Q: What does r2SCAN with HSE06 band edges give for the point defect Ba_i in Ba2Zr7O16 (No. 148) (remark: further charges may be stable)?
A: The emission FWHM at 300 K for hole capture in charge state +1 is 0.61 eV.

Q: What does DFT-r2SCAN give for the (001) face of Ca2Pt4P3 (No. 119) (outermost layer half a layer of Ca, subsurface P)?
A: The electron work function is 2.68 eV.

Q: What does r2SCAN with HSE06 band edges give for the point defect V_Ba in ordered Ba0.5Ca0.5O (No. 62) (in the growth that favours it most) (remark: further charges may be stable)?
A: The defect formation energy ΔH_D,q (q = +2, E_F = E_V) is 3.27 eV, the defect formation energy ΔH_D,q (q = 0, E_F = E_V) is 3.56 eV, the defect formation energy ΔH_D,q (q = -1, E_F = E_V) is 3.66 eV and the defect formation energy ΔH_D,q (q = -2, E_F = E_V) is 4.69 eV.

Q: What does DFT-HSE06 give for the (001) face of BaBi2O4 (No. 12) (outermost layer O, subsurface BaBi, from the bulk band edges)?
A: The ionisation energy is 5.34 eV.

Q: What does r2SCAN+U give for the (20-1) face of Sr2CoMoO6 (No. 12) (outermost layer half a layer of Co, subsurface O)?
A: The direction-averaged surface stress (tensile positive) is -1.4 N/m.

Task: estimate the DFT-r2SCAN result for the (10-1) surface of Cu2WO5 (C2/m) (ending in O over O).
Answer: magnetization integrated within the sphere around each topmost Cu atom 0.62 Bohr magnetons

Q: What does DFT-r2SCAN give for the (010) surface of SrPO3F (P21/c) (ending in O over O)?
A: The surface energy is 0.52 J m⁻².

Q: What does r2SCAN with HSE06 band edges give for the point defect C_O in SnTaO3 (No. 5) (site 4c at 0.14 0.03 0.33, in the growth that favours it most)?
A: The ΔH_f (E_F = E_VBM + E_g/2) is 3.75 eV.